With HSE06, we obtain for a vacancy of O next to a vacancy of Zn in InGaZnO4 (P2/m) (Ga and Zn ordered in rows, charge +1, spin 1/2, on the O site with 2 Ga and 2 Zn at a mean 1.99 Å, about C1 symmetry, nucleus: In with 6 O at 2.13 to 2.21 Å, 2.21 Å from the atom with the most spin) (remark: the isotropic part lacks core polarization) a principal ¹¹⁵In hyperfine value (smallest in size) of -123 MHz, a principal ¹¹⁵In hyperfine value (middle in size) of -124 MHz and a principal ¹¹⁵In hyperfine value (largest in size) of -127 MHz. With r2SCAN ΔSCF on r2SCAN+rVV10 geometries, we obtain for an N atom (bonded to 2 C and Zr, and to 2 Mo of the surface) of intact adsorbed Zr(NMe2)4 on Mo(110), with half a layer of O in threefold hollows (2×1) (coverage 0.89 per nm²) (remark: not checked against measurements; partly dissociated, with a bond stretched by over 18%) a core-level N 1s binding-energy shift (relative to N bonded to 2 C and Zr in gaseous Zr(NMe2)4, after adding the adsorbate-free surface's work function) of 0.71 eV, an initial-state part of the N 1s shift (relative to N bonded to 2 C and Zr in gaseous Zr(NMe2)4, after adding the adsorbate-free surface's work function) of 2.99 eV and a final-state (screening) part of the N 1s shift (relative to N bonded to 2 C and Zr in gaseous Zr(NMe2)4, after adding the adsorbate-free surface's work function) of -2.28 eV. Calculations on a surface O atom (bonded to Si, and to Si of the adsorbate; 0.4 Å below the adsorbate-free surface's top heavy atom) beside the adsorbed product of the step O-H* + Si(nPr)(OMe)3 → O-Si(nPr)(OMe)2* + MeOH on α-cristobalite SiO2(101) with 4.9 single silanols per nm² (coverage 0.61 per nm²) with HSE06 ΔSCF on r2SCAN+rVV10 geometries (remark: its lab check passed, but had no case like this; the product may have lower forms) yield a core-level O 1s binding energy (from the vacuum level of the adsorbate-free surface, calibrated to one measured line) of 537.93 eV and a core-level O 1s binding-energy shift (relative to the substrate's own line) of -0.02 eV. With r2SCAN, we obtain for interstitial Ru in amorphous MgSiO3 (in charge state +1, EF = (E_VBM + E_CBM)/2, averaged over the most favourable site per cell) (remark: not checked against measurements; a learned potential made the glass; the glass settled further in some cells) a solution energy (against bulk Ru) of 3.56 eV and a solution energy (against a free Ru atom) of -2.71 eV. Calculations on atomic Br adsorbed on bare C54-TiSi2(001) (0.64 adsorbates per nm²) with r2SCAN+rVV10 (remark: the clean slab may have lower forms; the thin slab distorts; the surface is metastable, as it has a lower form; a bond of the surface opens) yield a net Bader charge on the adsorbate of -0.66 e, a work function change on adsorption of 0.15 eV and a magnitude of the adsorbate's Hirshfeld spin moment of 0.00 μB. Calculations on the etch step *W + *OH + HCl(g) → *W-Cl + H2O(g) (HCl turning OH into H2O; once the site has reacted with 1 HCl) on W(110), with half a layer of O in threefold hollows (2×1) (1.13 nm^2 surface supercell) with r2SCAN+rVV10 yield a zero-point correction to the activation barrier (from the adsorbed state) of 0.00 eV, a zero-point correction to the transition-state energy (relative to the separated reactants) of 0.05 eV, a zero-point correction to the adsorption energy before reaction of 0.05 eV and a zero-point correction to the reaction energy (from the separated reactants to the separated products) of 0.05 eV. With ωB97X-D3(BJ), we obtain for gaseous RuBr(CO)3⁻ (singlet, anion of: bromotricarbonylruthenium) a largest C-Ru-C angle of 143 degrees. With scalar-relativistic r2SCAN, we obtain for a free pair of neutral niobium and indium atoms (lowest state found, E(AB) − E(A) − E(B)) (remark: not checked against measurements) an interaction energy (1.4 Å apart) of 45.44 eV, an interaction energy (1.5 Å apart) of 30.64 eV, an interaction energy (1.6 Å apart) of 20.54 eV, an interaction energy (1.8 Å apart) of 8.832 eV, an interaction energy (2 Å apart) of 3.043 eV and an interaction energy (2.2 Å apart) of 0.063 eV. With transition-state theory on HSE06-D3(BJ)//r2SCAN+rVV10 with a ωB97M-V cluster correction, we obtain for the reaction H2(g) + Cl* → H* + HCl(g) (exchange with a surface group; the two bonds swap partners) at a surface Ge atom on Cl-covered Ge(111) (1.25 nm² cell) (remark: not checked against measurements) a log10 of the rate of crossing the barrier in s⁻¹ (from the gas at 1 Torr, per free site, 300 °C) of -15.9, a log10 of the rate of crossing the barrier in s⁻¹ (from the gas at 1 Torr, per free site, 400 °C) of -13.0 and a log10 of the rate of crossing the barrier in s⁻¹ (from the gas at 1 Torr, per free site, 500 °C) of -10.8. Calculations on an In atom (neighbours O at 2.09, 2.16, 2.19, 2.25, 2.27 and 2.29 Å; nearest metal Zn at 3.01 Å; 4.41 Å from the defect) at an O vacancy (charge +1; the missing O was bonded to 1 Ga and 3 Zn; nearest metals Ga at 1.8 Å, Zn at 2.1 Å, Zn at 2.2 Å, Zn at 2.2 Å and In at 2.9 Å) in non-crystalline In–Ga–Zn oxide with [In]:[Ga]:[Zn] = 1:1:2 with HSE06 on r2SCAN geometries (remark: not checked against measurements; a learned potential made the glass; it may ionize in a larger cell; this method's Ga and In couplings were 30 to 70% too small in two measured radicals; the isotropic part lacks core polarization; this form is never the stable one in HSE06) yield an isotropic ¹¹⁵In hyperfine coupling of 80.9 MHz, a principal ¹¹⁵In hyperfine value (smallest in size) of 79.5 MHz, a principal ¹¹⁵In hyperfine value (middle in size) of 79.8 MHz and a principal ¹¹⁵In hyperfine value (largest in size) of 83.3 MHz. With ωB97M-V//ωB97X-D3(BJ), we obtain for the gas-phase dissociative ionization e⁻ + GeBr → Ge⁺ + Br + 2 e⁻ (remark: not checked against measurements) a thermochemical threshold energy at 0 K of 11.08 eV. Calculations on the aqueous cleavage of the Sn-O bond of Sn(CH3)(OH)2-OSn(OH)2CH3 (a cluster model of a tin-oxo resist) by H2O2 (keeping its O-O bond) (with 3 extra explicit water molecules and 1 M etchant, route where the new group first attaches to the metal) with LC-ωPBE-D3(BJ)/SMD//B3LYP-D4 (remark: this method missed its lab check; includes the metal's uptake of water; the metal may hold too few waters; forms with a further bridge, which can be much lower, were left out) yield a Gibbs energy of the product complex relative to the separated reactants (25 °C) of 10.6 kJ/mol. With PBEsol on r2SCAN geometries, we obtain for the recoil ejection of O from the surface of bare α-MoO3(010) (topmost O, bonded to 1 surface Mo atom, initial velocity along the outward normal, 1.29 nm² supercell, T = 0 K) (remark: not checked against measurements; may be a few % off, from the pseudopotentials) a frozen-atom removal energy (to take neutral O far away with every atom frozen) of 7.63 eV. Calculations on the reaction Ru(EtCp)2 → C14H17Ru* + H* (by C-H scission; Ru(EtCp)2 = bis(ethylcyclopentadienyl)ruthenium) at a full inhibitor layer of pivalic acid (bound by tBuCOOH → C5H9O2* + ½ H2; 3.4 per nm²) on clean Cu(111) (1.48 nm² supercell, gas pressure 10 Pa) with transition-state theory on r2SCAN+rVV10 (remark: not checked against measurements; an unconfirmed saddle; the inhibitors move aside, over an unknown barrier; with estimated vibrations) yield a Arrhenius activation energy of the reaction from the adsorbed state (250 °C) of 1.83 eV, a log10 of the prefactor of the reaction from the adsorbed state in s⁻¹ (250 °C) of 13.9, a log10 of the rate constant of the reaction from the adsorbed state in s⁻¹ (250 °C) of -3.8, a log10 of the reverse rate constant in s⁻¹ (250 °C) of 9.9 and a log10 of the reaction probability per collision (250 °C) of -17.8. Calculations on the gas-phase dissociative electron attachment e⁻ + MeOCH2CH2OMe → CH3OCH2CH2O⁻ + CH3 (parent molecule: 1,2-dimethoxyethane) with B2GP-PLYP-D3(BJ)//ωB97X-D3(BJ) (remark: not checked against measurements) yield a thermochemical threshold energy at 0 K of 1.55 eV. Calculations on the gas-phase reaction Sr(OtBu)2 → Sr(OtBu) + OtBu with a collision-limit estimate on CCSD(T)//PBE0-D3(BJ) (remark: not checked against measurements) yield a log10 of an upper bound on the high-pressure rate constant in s⁻¹ (200 °C) of -25.9, a log10 of an upper bound on the high-pressure rate constant in s⁻¹ (300 °C) of -18.2 and a log10 of an upper bound on the high-pressure rate constant in s⁻¹ (400 °C) of -12.8. Calculations on breakdown of Ti(HF)(NH)F2 already adsorbed on N/Ti-terminated TiN(100) into Ti(NH)F2* and HF* with harmonic transition-state theory on optB88-vdW//rev-vdW-DF2 (remark: the same calculation in rev-vdW-DF2 missed its lab check on barriers; freeing the products takes more than this barrier; no saddle, as the path falls straight to the products; a reactant or product has no intact minimum) yield a log10 of the forward rate constant in s⁻¹ (200 °C) of 11.6, a log10 of the forward rate constant in s⁻¹ (300 °C) of 11.9 and a log10 of the forward rate constant in s⁻¹ (400 °C) of 12.1. With ωB97M-V//r2SCAN+rVV10, we obtain for the reaction HfI* + 3 F* → Hf vacancy + HfF3I(g) at a top Hf atom (originally bonded to 5 F and 1 O) on am-HfO2 with 6.7 F per nm² of surface (1.19 nm^2 surface supercell) (remark: not checked against measurements; one patch of a glass that a learned potential made; the surface is metastable, as it has a lower form) a desorption energy of the etch product of 4.59 eV. Calculations on the reaction SiH3N(C(CH3)(NCH3))(CH3)* → Me-amd* + SiH3* on Ru(10-11) (Me-amd: N,N'-dimethylacetamidinate) with RPBE//rev-vdW-DF2 (remark: it probably has a faster way to split; only an estimate, as no saddle converged; a reactant or product has no intact minimum) yield an energy of the transition state relative to the gas-phase reactant of 0.19 eV. Calculations on N2H4 adsorbate on a clean NiSi(010) substrate, space group Pnma (No. 62, standard setting), b shortest (non-dissociative adsorption, θ = 0.89 nm⁻²) with RPBE (remark: not checked against measurements; the thin slab distorts; the surface is metastable, as it has a lower form; at best metastable, as a reacted form is lower in r2SCAN+rVV10) yield an adsorption energy (negative if bound) of -0.84 eV. Calculations on the reaction Ru(acac)2* → Ru(acac)* + acac* on Al-terminated RuAl(100) (acac: acetylacetonate) with harmonic transition-state theory on optB88-vdW//rev-vdW-DF2 (remark: the same calculation in rev-vdW-DF2 missed its lab check on barriers) yield a log10 of the forward rate constant in s⁻¹ (200 °C) of 4.1, a log10 of the forward rate constant in s⁻¹ (300 °C) of 5.7, a log10 of the forward rate constant in s⁻¹ (400 °C) of 6.9 and a log10 of the backward rate constant in s⁻¹ (300 °C, per site at unit coverages) of 8.8. With CCSD(T)//ωB97X-D3(BJ), we obtain for the gas-phase dissociative electron attachment e⁻ + B(NHMe)3 → B(NHMe)2⁻ + NHMe (remark: not checked against measurements) a thermochemical threshold energy at 0 K of 4.85 eV. Calculations on a single Rh adatom on a pseudomorphic two-layer Co film on Rh(111) with PBEsol (remark: it's partly embedded in the top layer; the added element's arrangement is assumed) yield an energy change on exchange with a surface atom of -0.138 eV. Calculations on V_O near the a-Al2O3/a-InGaZnO4 interface (5.1 Å into the amorphous Al2O3 from interface 1, total charge +1, reaction: H in the O vacancy → the vacancy + H on a nearby anion) with r2SCAN + harmonic transition-state theory (remark: one path at one site in one model; only H's modes are counted; no tunnelling; not checked against measurements) yield a kinetic isotope effect on the forward rate, hydrogen over deuterium (at 125 °C) of 1.9, a kinetic isotope effect on the forward rate, hydrogen over deuterium (at 400 °C) of 1.6, a kinetic isotope effect on the reverse rate, hydrogen over deuterium (at 125 °C) of 3.8 and a kinetic isotope effect on the reverse rate, hydrogen over deuterium (at 400 °C) of 2.3.